First-principles data

HSE06 predicts that Ge substituting for Al paired with the N self-interstitial in wurtzite aluminum nitride in P6_3mc (charge -1, spin 1/2, about Cs symmetry, nucleus: N with 1 N at 1.47 Å, 1 Ge at 1.79 Å and 3 Al at 2.02 to 2.18 Å, part of the defect, 1.79 Å from the atom with the most spin) (remark: this charge is never the stable one) has a principal ¹⁴N hyperfine value (smallest in size) of -3.89 MHz, a principal ¹⁴N hyperfine value (middle in size) of -4.59 MHz, a principal ¹⁴N hyperfine value (largest in size) of -4.97 MHz and a core-polarization part of the isotropic ¹⁴N hyperfine coupling of 0.39 MHz.

RPBE//r²SCAN+rVV10 gives the reaction MoO2Cl2 → MoO2Cl* + Cl* (dissociative adsorption) on bare GaN(10-10) (0.99 nm² cell) (remark: r2SCAN+rVV10 missed its lab check on barriers; a higher saddle may lie on the way; the saddle covers only a later part of the step; the saddle covers only part of the step; the saddle may be that of another motion) a reverse barrier of 0.32 eV.

PBEsol ΔSCF on r²SCAN+rVV10 geometries predicts that a C atom (bonded to 2 C and O, and to O of the surface) of intact adsorbed acetylacetone (enol) on bare a-Al2O3 surface (θ = 0.90 nm⁻²) (remark: one small patch, and a learned potential made the glass; at best metastable, as a reacted form is lower) has a core-level C 1s binding energy (from the vacuum level of the adsorbate-free surface, calibrated to one measured line) of 294.14 eV.

ωB97M-V//r²SCAN+rVV10 predicts that the reaction O-SnCl3* + H2O → O-SnCl2(OH)* + HCl (co-reactant's ligand exchange; following O-H* + SnCl4 → O-SnCl3* + HCl; the grafted Sn is bonded to one O and one OH of the surface) on hydroxylated (110) face of rutile SnO2 with 4.7 terminal OH and 4.7 bridging OH per nm² (surface supercell of 1.29 nm²) (remark: r2SCAN+rVV10 missed its lab check on barriers; sensitive to the slab's thickness) has an activation barrier (from the adsorbed state) of 1.14 eV, a transition-state energy (relative to the separated reactants) of 0.46 eV, a reverse barrier (from the adsorbed products) of 0.25 eV and an overall barrier (largest rise from any state to a later one, desorption included) of 1.22 eV.